1. substitutional Nb impurity at a lattice site 4.0 Å beneath the (110) surface of Rh: rev-vdW-DF2 (remark: this method missed its lab check on pure metals) substitutional formation energy E_form (Nb supplied by solid niobium, Rh removed to solid rhodium) -2.00 eV, E_seg (vs. equivalent site 5.2 Å deep, negative when this site is preferred) -0.11 eV
2. Si/Ti-terminated TiSi(210) with one Si atom 5.0 Å below the surface replaced by Cu, lattice constants b < c < a: rev-vdW-DF2 (remark: this method missed its lab check on pure metals) substitutional formation energy E_form (Cu supplied by solid copper, Si removed to solid silicon) 1.34 eV
3. Sn-substituted NiAl(100) (Al-terminated, one Al → Sn, site depth 5.7 Å): BEEF-vdW on rescaled rev-vdW-DF2 geometries (remark: the same calculation in rev-vdW-DF2 missed its lab check on pure metals; the clean slab may be magnetic) substitutional energy of Sn at the Al site (reference states: crystalline α-Sn and Al) 1.77 eV
4. single In-for-Ti substitution 2.8 Å deep in the Si/Ti-terminated C54-TiSi2(131) slab, axes chosen so that a < b < c: r²SCAN+rVV10 on rescaled rev-vdW-DF2 geometries (remark: the same calculation in rev-vdW-DF2 missed its lab check on pure metals) ΔE_sub (In from InH3(g) − 3/2 H2(g), Ti to Ti(s)) 2.03 eV, E_seg (vs. equivalent site 4.6 Å deep, negative when this site is preferred) 0.17 eV
5. substitutional Co impurity at a lattice site 1.8 Å beneath the (100) surface of Cu: RPBE on rescaled rev-vdW-DF2 geometries (remark: the same calculation in rev-vdW-DF2 missed its lab check on pure metals; its moment differs between functionals, so its structure may too; a lower magnetic state may have been missed) substitution energy E_sub (Co from FM bulk Co, Cu to bulk Cu) 0.62 eV
6. Co in place of one Ru atom 0.3 Å below the Ru(10-11) surface: RPBE on rescaled rev-vdW-DF2 geometries (remark: the same calculation in rev-vdW-DF2 missed its lab check on pure metals) substitution energy E_sub (Co from FM bulk Co, Ru to bulk Ru) 0.06 eV